zincite (zinc oxide), Li dopant on a Zn site (Li_{Zn}), charge state -1; DFT (PBEsol); Li–O interatomic distance (4 closest O neighbours): 1.97 Å; force constant k of the Li–O stretch (4 nearest O atoms): 1.5 eV/Å²
beta-gallium(III) oxide, Li interstitial defect (Li_{i}), charge state +1; hybrid DFT (HSE06); distance between Li and its nearest O neighbour: 1.74 Å; Li–O stretching force constant for the nearest O atom: 7.5 eV/Å²; interatomic distance r(Li–O) to the 2nd through 3rd closest O atoms: 1.84 Å; radial force constant kr between Li and each of the 2nd to 3rd closest neighbouring O atoms: 3.7 eV/Å²; separation between lithium and its 4th closest neighboring oxygen atom: 2.25 Å; bond-stretching force constant k between Li and its 4th closest O atom: -1.1 eV/Å²
monoclinic HfO2 in P21/c, interstitial Li, charge +1; DFT (r2SCAN); separation between lithium and its 4th closest neighboring oxygen atom: 2.09 Å; bond-stretching force constant k between Li and its 4th closest O atom: -0.2 eV/Å²; separation between lithium and its 5th closest neighboring oxygen atom: 2.16 Å; bond-stretching force constant k between Li and its 5th closest O atom: -0.6 eV/Å²; distance between Li and its nearest Hf neighbour: 2.41 Å; Li–Hf stretching force constant for the nearest Hf atom: 5.9 eV/Å²